Simulation summary

## Sc in the Σ = 5 (210) symmetric tilt boundary of fcc Rh, tilt axis [001], substitutional at Rh site, 6.19 solute atoms/nm²
r2SCAN results
shortest Sc-Rh distance: 2.82 Å
Bader charge of the Sc solute: 1.65 e
expansion normal to the boundary, relative to the clean one: 0.28 Å